Computed values

[r2SCAN+rVV10] C5H8IN3 [P21/c]: energy separation between the two highest valence bands = 0.00 eV
[r2SCAN meta-GGA] Ba4Cu3Al [Pmm2]: C_abs/V of a small sphere in water (400–700 nm) = 27 μm²/μm³, C_abs/V of a small sphere in water (700–1350 nm) = 7.1 μm²/μm³